{"compound": "AlRu", "space_group": "Pm-3m", "system": "under uniaxial compression along [100], all other stress components relaxed", "method": "r2SCAN", "remark": "the structure may change to another form before the highest stress; past the first instability in r2SCAN", "strain energy (at 19.5% compressive strain) [meV/atom]": 700.0, "strain energy (at 20% compressive strain) [meV/atom]": 741.7, "strain energy (at 22% compressive strain) [meV/atom]": 920.3, "strain energy (at 24% compressive strain) [meV/atom]": 1126.5, "strain energy (at 26% compressive strain) [meV/atom]": 1374.6, "strain energy (at 28% compressive strain) [meV/atom]": 1676.9}
{"compound": "TiSi2", "space_group": "Fddd", "system": "C54 structure, axes b < a < c, in biaxial tension in (010), equal strains in the plane, free along its normal", "method": "r2SCAN", "remark": "past the first instability in r2SCAN", "strain energy (at 10% biaxial strain) [meV/atom]": 237.8, "strain energy (at 12% biaxial strain) [meV/atom]": 313.5, "strain energy (at 14% biaxial strain) [meV/atom]": 391.6, "strain energy (at 16% biaxial strain) [meV/atom]": 471.3, "strain energy (at 18% biaxial strain) [meV/atom]": 551.4, "strain energy (at 20% biaxial strain) [meV/atom]": 631.2}
{"compound": "AlNi", "space_group": "Pm-3m", "system": "sheared along [11-1] on (123), cell otherwise free to relax", "method": "r2SCAN", "strain energy (at 21% shear strain) [meV/atom]": 91.4, "strain energy (at 24.5% shear strain) [meV/atom]": 118.8, "strain energy (at 27% shear strain) [meV/atom]": 139.6, "strain energy (at 28% shear strain) [meV/atom]": 147.8, "strain energy (at 29.8% shear strain) [meV/atom]": 162.0, "strain energy (at 31.5% shear strain) [meV/atom]": 175.5}
{"compound": "In", "space_group": "I4/mmm", "system": "body-centred tetragonal structure, in tension along [001], other stresses relaxed", "method": "r2SCAN", "remark": "in r2SCAN the structure is unstable, or nearly so, even before it's strained", "strain energy (at 15% tensile strain) [meV/atom]": 28.1, "strain energy (at 17.5% tensile strain) [meV/atom]": 38.2, "strain energy (at 20% tensile strain) [meV/atom]": 49.6, "strain energy (at 22.5% tensile strain) [meV/atom]": 62.2, "strain energy (at 25% tensile strain) [meV/atom]": 75.7, "strain energy (at 27.5% tensile strain) [meV/atom]": 90.2}
{"compound": "HfO2", "space_group": "P21/c", "system": "baddeleyite structure, axes a < b < c, β = 100°, in compression along [001], other stresses relaxed", "method": "r2SCAN", "strain energy (at 12% compressive strain) [meV/atom]": 97.3, "strain energy (at 14% compressive strain) [meV/atom]": 128.4, "strain energy (at 16% compressive strain) [meV/atom]": 163.5, "strain energy (at 16.5% compressive strain) [meV/atom]": 174.2, "strain energy (at 17% compressive strain) [meV/atom]": 185.9, "strain energy (at 18% compressive strain) [meV/atom]": 212.4}
{"compound": "InSb", "space_group": "F-43m", "system": "tensile loading in the [111] direction, uniaxial stress state", "method": "r2SCAN", "strain energy (at 1% tensile strain) [meV/atom]": 0.8, "strain energy (at 2.5% tensile strain) [meV/atom]": 4.9, "strain energy (at 5% tensile strain) [meV/atom]": 19.2, "strain energy (at 7.5% tensile strain) [meV/atom]": 42.0, "strain energy (at 10% tensile strain) [meV/atom]": 72.3, "strain energy (at 12.5% tensile strain) [meV/atom]": 108.5}
{"compound": "WSi2", "space_group": "I4/mmm", "system": "C11b structure, in shear on (001) along [110], other stresses relaxed", "method": "r2SCAN", "strain energy (at 1.4% shear strain) [meV/atom]": 1.8, "strain energy (at 3.5% shear strain) [meV/atom]": 11.3, "strain energy (at 7% shear strain) [meV/atom]": 44.9, "strain energy (at 10.5% shear strain) [meV/atom]": 99.2, "strain energy (at 14% shear strain) [meV/atom]": 171.8, "strain energy (at 17.5% shear strain) [meV/atom]": 260.0}
{"compound": "GaAs", "space_group": "F-43m", "system": "periodically ordered alloy containing 1 C_Ga per 8 Ga lattice sites, charge-neutral Ga7CAs8 cell with F-43m symmetry, under [111] uniaxial tensile stress, remaining stresses zero", "method": "r2SCAN", "remark": "run without spin, though a magnetic state lies lower at the highest stress", "strain energy (at 1% tensile strain) [meV/atom]": 0.8, "strain energy (at 2.5% tensile strain) [meV/atom]": 5.0, "strain energy (at 5% tensile strain) [meV/atom]": 18.7, "strain energy (at 6.2% tensile strain) [meV/atom]": 27.8, "strain energy (at 7.5% tensile strain) [meV/atom]": 38.1, "strain energy (at 10% tensile strain) [meV/atom]": 61.3}
{"compound": "Ir", "space_group": "Fm-3m", "system": "in tension along [221], other stresses relaxed", "method": "r2SCAN", "strain energy (at 1% tensile strain) [meV/atom]": 2.8, "strain energy (at 2.5% tensile strain) [meV/atom]": 16.5, "strain energy (at 5% tensile strain) [meV/atom]": 60.2}
{"compound": "AlN", "space_group": "P63mc", "system": "periodically ordered alloy containing 1 Ga_Al per 4 Al lattice sites, wurtzite-type, uncharged Al3GaN4 cell with P3m1 symmetry, Ga ordered into full (0001) monolayers, shear plane (10-10), shear direction [-12-10], stress-free in all other components", "method": "r2SCAN", "strain energy (at 21% shear strain) [meV/atom]": 164.4, "strain energy (at 24.5% shear strain) [meV/atom]": 211.9, "strain energy (at 26.2% shear strain) [meV/atom]": 235.7, "strain energy (at 28% shear strain) [meV/atom]": 259.1}
{"compound": "Ge", "space_group": "Fd-3m", "system": "sheared along [001] on (110), cell otherwise free to relax", "method": "r2SCAN", "strain energy (at 21% shear strain) [meV/atom]": 194.7, "strain energy (at 24.5% shear strain) [meV/atom]": 257.5, "strain energy (at 28% shear strain) [meV/atom]": 324.4, "strain energy (at 31.5% shear strain) [meV/atom]": 391.1}
{"compound": "Au", "space_group": "Fm-3m", "system": "sheared along [110] on (001), cell otherwise free to relax", "method": "r2SCAN", "remark": "past the first instability in r2SCAN", "strain energy (at 10.5% shear strain) [meV/atom]": 11.5, "strain energy (at 12.2% shear strain) [meV/atom]": 14.7, "strain energy (at 14% shear strain) [meV/atom]": 17.9, "strain energy (at 15.8% shear strain) [meV/atom]": 21.1, "strain energy (at 17.5% shear strain) [meV/atom]": 24.2}
{"compound": "Si", "space_group": "Fd-3m", "system": "in compression along [111], other stresses relaxed", "method": "r2SCAN", "strain energy (at 21% compressive strain) [meV/atom]": 528.6, "strain energy (at 22% compressive strain) [meV/atom]": 570.3}
{"compound": "Nb", "space_group": "Im-3m", "system": "in shear on (001) along [100], other stresses relaxed", "method": "r2SCAN", "remark": "the structure may change to another form before the highest stress", "strain energy (at 4.4% shear strain) [meV/atom]": 1.1, "strain energy (at 5.2% shear strain) [meV/atom]": 1.4, "strain energy (at 6.1% shear strain) [meV/atom]": 1.7, "strain energy (at 7% shear strain) [meV/atom]": 2.0, "strain energy (at 10.5% shear strain) [meV/atom]": 6.4, "strain energy (at 14% shear strain) [meV/atom]": 17.8}
{"compound": "Cu", "space_group": "Fm-3m", "system": "tensile loading in the [110] direction, uniaxial stress state", "method": "r2SCAN", "strain energy (at 10% tensile strain) [meV/atom]": 28.1}
{"compound": "CoSi2", "space_group": "Fm-3m", "system": "fluorite lattice, stretched by the same strain in all directions in the (110) plane, thickness free to change", "method": "r2SCAN", "strain energy (at 0.8% biaxial strain) [meV/atom]": 1.5, "strain energy (at 2% biaxial strain) [meV/atom]": 9.2, "strain energy (at 4% biaxial strain) [meV/atom]": 32.8}
{"compound": "LiTaO3", "space_group": "R3c", "system": "LiNbO3-type structure, in uniaxial strain normal to (10-10), lateral lattice held", "method": "r2SCAN", "strain energy (at 1.2% tensile strain) [meV/atom]": 0.9, "strain energy (at 3% tensile strain) [meV/atom]": 6.2, "strain energy (at 6% tensile strain) [meV/atom]": 23.5, "strain energy (at 7.5% tensile strain) [meV/atom]": 35.2, "strain energy (at 8.1% tensile strain) [meV/atom]": 40.0, "strain energy (at 8.6% tensile strain) [meV/atom]": 44.9}
{"compound": "TaN", "space_group": "P-6m2", "system": "WC-type, uniaxial tension along [10-10], other stress components relaxed", "method": "r2SCAN", "strain energy (at 1% tensile strain) [meV/atom]": 1.9, "strain energy (at 2.5% tensile strain) [meV/atom]": 12.0, "strain energy (at 5% tensile strain) [meV/atom]": 47.1, "strain energy (at 7.5% tensile strain) [meV/atom]": 102.3, "strain energy (at 10% tensile strain) [meV/atom]": 174.6, "strain energy (at 12.5% tensile strain) [meV/atom]": 260.8}
{"compound": "GaN", "space_group": "P63mc", "system": "WZ, uniaxial strain ⊥ (11-20), laterally clamped", "method": "r2SCAN", "strain energy (at 18% tensile strain) [meV/atom]": 302.9, "strain energy (at 21% tensile strain) [meV/atom]": 387.2, "strain energy (at 24% tensile strain) [meV/atom]": 474.2, "strain energy (at 27% tensile strain) [meV/atom]": 561.8, "strain energy (at 30% tensile strain) [meV/atom]": 647.8}
{"compound": "SiC", "space_group": "P63mc", "system": "4H, relaxed (pure) shear in the (10-10)[-12-10] system", "method": "r2SCAN", "strain energy (at 21% shear strain) [meV/atom]": 267.8, "strain energy (at 24.5% shear strain) [meV/atom]": 350.5, "strain energy (at 28% shear strain) [meV/atom]": 437.4, "strain energy (at 31.5% shear strain) [meV/atom]": 525.1, "strain energy (at 35% shear strain) [meV/atom]": 611.1}
{"compound": "Ta", "space_group": "Im-3m", "system": "in shear on (123) along [11-1], other stresses relaxed", "method": "r2SCAN", "strain energy (at 24.5% shear strain) [meV/atom]": 154.9, "strain energy (at 24.9% shear strain) [meV/atom]": 159.7, "strain energy (at 25.4% shear strain) [meV/atom]": 164.4, "strain energy (at 26.2% shear strain) [meV/atom]": 173.1}
{"compound": "ZrB2", "space_group": "P6/mmm", "system": "AlB2-type crystal, [0001] shear loading on (11-20), cell otherwise free to relax", "method": "r2SCAN", "remark": "past the first instability in r2SCAN", "strain energy (at 24.5% shear strain) [meV/atom]": 431.3, "strain energy (at 28% shear strain) [meV/atom]": 539.2, "strain energy (at 31.5% shear strain) [meV/atom]": 648.1, "strain energy (at 35% shear strain) [meV/atom]": 755.9}
{"compound": "Ru", "space_group": "P63/mmc", "system": "tensile loading in the [10-11] direction, uniaxial stress state", "method": "r2SCAN", "strain energy (at 10.6% tensile strain) [meV/atom]": 168.9, "strain energy (at 11.2% tensile strain) [meV/atom]": 182.5, "strain energy (at 12.5% tensile strain) [meV/atom]": 180.4}
{"compound": "MoSi2", "space_group": "I4/mmm", "system": "C11b structure, in uniaxial strain normal to (100), lateral lattice held", "method": "r2SCAN", "remark": "past the first instability in r2SCAN", "strain energy (at 18% tensile strain) [meV/atom]": 404.0, "strain energy (at 21% tensile strain) [meV/atom]": 516.8, "strain energy (at 24% tensile strain) [meV/atom]": 629.7}
{"compound": "CaF2", "space_group": "Fm-3m", "system": "fluorite lattice, pulled along [111], free to deform laterally and in shear", "method": "r2SCAN", "remark": "past the first instability in r2SCAN", "strain energy (at 12.5% tensile strain) [meV/atom]": 41.7, "strain energy (at 15% tensile strain) [meV/atom]": 54.7, "strain energy (at 17.5% tensile strain) [meV/atom]": 67.6, "strain energy (at 20% tensile strain) [meV/atom]": 80.1}
{"compound": "W", "space_group": "Im-3m", "system": "sheared along [1-11] on (110), cell otherwise free to relax", "method": "r2SCAN", "strain energy (at 21% shear strain) [meV/atom]": 275.9}
{"compound": "Mo", "space_group": "Im-3m", "system": "isotropic in-plane tensile strain, (110) orientation, out-of-plane lattice spacing optimized", "method": "r2SCAN", "strain energy (at 10% biaxial strain) [meV/atom]": 300.7, "strain energy (at 11% biaxial strain) [meV/atom]": 344.6, "strain energy (at 12% biaxial strain) [meV/atom]": 385.9}
{"compound": "ZnO", "space_group": "P63mc", "system": "wurtzite structure, in shear on (0001) along [1-100], other stresses relaxed", "method": "r2SCAN", "strain energy (at 1.4% shear strain) [meV/atom]": 0.3, "strain energy (at 3.5% shear strain) [meV/atom]": 1.8, "strain energy (at 7% shear strain) [meV/atom]": 6.9, "strain energy (at 10.5% shear strain) [meV/atom]": 15.3, "strain energy (at 14% shear strain) [meV/atom]": 26.8, "strain energy (at 17.5% shear strain) [meV/atom]": 41.1}
{"compound": "ScAl3", "space_group": "Pm-3m", "system": "L12 structure, in shear on (111) along [1-10], other stresses relaxed", "method": "r2SCAN", "strain energy (at 19.9% shear strain) [meV/atom]": 120.8, "strain energy (at 21% shear strain) [meV/atom]": 130.4, "strain energy (at 22.8% shear strain) [meV/atom]": 145.7, "strain energy (at 24.5% shear strain) [meV/atom]": 159.9}
{"compound": "C", "space_group": "Fd-3m", "system": "sheared along [1-10] on (110), cell otherwise free to relax", "method": "r2SCAN", "strain energy (at 1.4% shear strain) [meV/atom]": 1.7, "strain energy (at 3.5% shear strain) [meV/atom]": 10.7, "strain energy (at 7% shear strain) [meV/atom]": 42.8, "strain energy (at 10.5% shear strain) [meV/atom]": 96.1, "strain energy (at 14% shear strain) [meV/atom]": 170.5, "strain energy (at 17.5% shear strain) [meV/atom]": 265.3}
{"compound": "TiN", "space_group": "Fm-3m", "system": "in shear on (001) along [100], other stresses relaxed", "method": "r2SCAN", "strain energy (at 21% shear strain) [meV/atom]": 224.2, "strain energy (at 24.5% shear strain) [meV/atom]": 298.7, "strain energy (at 28% shear strain) [meV/atom]": 379.0, "strain energy (at 31.5% shear strain) [meV/atom]": 461.4, "strain energy (at 35% shear strain) [meV/atom]": 538.7}
{"compound": "Al", "space_group": "Fm-3m", "system": "isotropic in-plane tensile strain, (111) orientation, out-of-plane lattice spacing optimized", "method": "r2SCAN", "strain energy (at 0.8% biaxial strain) [meV/atom]": 1.1, "strain energy (at 2% biaxial strain) [meV/atom]": 6.2, "strain energy (at 4% biaxial strain) [meV/atom]": 22.4, "strain energy (at 6% biaxial strain) [meV/atom]": 46.2, "strain energy (at 8% biaxial strain) [meV/atom]": 75.4, "strain energy (at 10% biaxial strain) [meV/atom]": 107.9}